formula  symmetry  functional  result
PdPtCuGa  #47  DFT-r2SCAN  bulk modulus 192 GPa
YNiIn2  Cmcm  DFT-r2SCAN  formation energy -0.54 eV/atom
Cs₂LuP₂S₇  #5  r²SCAN+rVV10  electron mass (along b) 0.46 m_e; electron mass (at 3° from c) 3.0 m_e; electron mass (at 3° from the normal to the bc plane) 3.2 m_e
LaMg₄Ir₂  #136  DFT-r2SCAN  quadrupole coupling size (Mg) 10.4 MHz; highest NQR line (Mg) 2.88 MHz
Co₂Ni₂Ir₅  #12  DFT-r2SCAN  mean Bader basin volume (Co) 10.1 Å³; mean Bader basin volume (Ni) 10.3 Å³; mean Bader basin volume (Ir) 15.1 Å³
Tl2Ni(H2P2O7)2·2H2O  P-1  DFT-HSE06  sizes of the largest moments within atomic spheres (Ni) 1.75 μB
BaSr2Al4  Immm  DFT-r2SCAN  reflectance (450 nm) 41 %; reflectance (550 nm) 40 %; reflectance (633 nm) 45 %; reflectance (650 nm) 48 %
CsIn₃O₅  #62  DFT-r2SCAN  energy above hull 0.0 meV/atom; cohesive energy 4.25 eV/atom; density 6.56 g/cm³
Ba₃IrIn  #14  DFT-r2SCAN  calculated band gap with spin-orbit coupling 0.00 eV
Li₂P₂Se₆  #12  DFT-r2SCAN  formation energy -0.51 eV/atom
HfRh₂Si₂  #139  DFT-r2SCAN  unscreened plasma energy of free electrons 5.35 eV; least unscreened plasma energy over polarisations 4.46 eV; lowest plasmon 18.18 eV; plasmonic quality −ε1/ε2 at 633 nm 0.13; sunlight absorbed by an opaque piece 42 %; daylight through a 10 nm film 27 %
Y4PdO7  P-1  r²SCAN shifted to the HSE06 gap  refractive index at 589 nm (at 28° from b) 2.00; refractive index at 589 nm (at 24° from a) 2.16; refractive index at 589 nm (at 5° from c) 2.28